Simulation summary

Compound & Space group & Case & Method & Remark & Work function [eV] \\
\hline
AgIn$_8$ & I4/mmm, no. 139 & (101)-oriented surface, 8.2 Å film & DFT-HSE06 & doubtful: the cells may differ in a second way, such as a distortion that only some of them made, so their differences needn't come from the stated change & 3.78 \\
MgIn$_2$As$_2$ & P6$_3$/mmc, no. 194 & (10$\bar{1}$0)-oriented surface, 10.5 Å film & DFT-r2SCAN & - & 4.94 \\
RhPt2Ga2 & P-3m1 & (10-10) surface, 10.7 Å film & mTASK & - & 4.30 \\
VS & P-6m2 & (11-20) surface, 6.2 Å film & DFT-r2SCAN & doubtful & 3.94 \\
Hf$_2$TiS$_4$Se$_2$ & - & neutral S vacancy defect (next to 3 Hf) in a sheet, 27-atom cell & optPBE-vdW & doubtful & 5.28 \\
CaMgCu & P4/nmm, no. 129 & (100)-oriented surface, 8.5 Å film & DFT-PBEsol & - & 3.28 \\
Ru2Si & - & (010) film, about 8 Å thick & optB88-vdW & - & 4.83 \\
GeTe$_2$ & I$\bar{4}$2d, no. 122 & (110)-oriented surface, 6.2 Å film & DFT-PBEsol & - & 4.62 \\
Ba$_4$Sr$_2$Ca$_3$ & C2/m, no. 12 & (100)-oriented surface, 9.4 Å film & DFT-r2SCAN & - & 2.28 \\
Ag$_8$Al & I4/mmm, no. 139 & (100)-oriented surface, 12.8 Å film & DFT-HSE06 & doubtful & 4.04 \\
MgLaCu2Al & I-4m2 & (100) surface, 4.1 Å film & HSEsol & - & 3.01 \\
TaW$_4$S$_8$Se$_2$ & Cm, no. 8 & 2D sheet, 2 layers & rVV10 & - & 5.68 \\
Sc$_5$Ag$_4$Zn & P4/mmm, no. 123 & (101)-oriented surface, 13.2 Å film & DFT-HSE06 & - & 3.50 \\
TaMn & - & (110)-oriented film, about 13 Å thick, with Ru for the outermost Mn & rMS-RPBEl & - & 4.69 \\
Sc$_2$Pd$_3$Sn$_2$ & R3m, no. 160 & (11$\bar{2}$0)-oriented surface, 11.3 Å film & SOGGA & - & 3.95 \\
ZrPd4Zn5 & P4/mmm & (110) surface, 4.3 Å film & r2SCAN+SOC & - & 4.47 \\
Hf$_2$GaN & R3m, no. 160 & (11$\bar{2}$0)-oriented surface, 4.8 Å film & DFT-PBEsol & - & 3.55 \\
KRuO$_3$ & R$\bar{3}$m, no. 166 & (10$\bar{1}$1)-oriented surface, 4.5 Å film & DFT-PBEsol & - & 2.92 \\
FeRhCu$_2$ & I$\bar{4}$m2, no. 119 & (100)-oriented surface, 3.7 Å film & HSEsol & - & 4.60 \\
TiAgZnIn & P4mm, no. 99 & (110)-oriented surface, 8.4 Å film & DFT-PBEsol & - & 4.30 \\
RuCuZn2 & R-3m & (10-10) surface, 7.7 Å film & DFT-HSE06 & - & 4.35 \\
Sc$_3$CuAl$_2$ & P4/mmm, no. 123 & (101)-oriented surface, 9.2 Å film & vdW-DF3-opt2 & - & 3.84 \\
Ti5Se4 & I4/m & (110) surface, 6.8 Å film & DFT-r2SCAN & - & 3.61 \\
Co$_5$Te$_6$ & R$\bar{3}$, no. 148 & (10$\bar{1}$1)-oriented surface, 5.4 Å film & SG4 & - & 4.41 \\